DFT results

| Formula | Method | Remark | Result |
|---|---|---|---|
| Ge/ZnS0.25Se0.5Te0.25 on GaAs(110) | HSE06+SOC | this method failed a lab check: barrier for electrons | electron barrier from the first layer into the second 0.080 eV |
| In₀.₀₆₂₅Al₀.₉₃₇₅As₀.₅₆₂₅P₀.₄₃₇₅/Al₀.₀₆₂₅Ga₀.₉₃₇₅As₀.₇₅P₀.₂₅ heterojunction (substrate: GaAs(001)) | HSE06+SOC | - | electron barrier from the first layer into the second 0.202 eV; hole barrier from the first layer into the second -0.583 eV; calculated first layer's gap 1.950 eV; calculated second layer's gap 1.568 eV |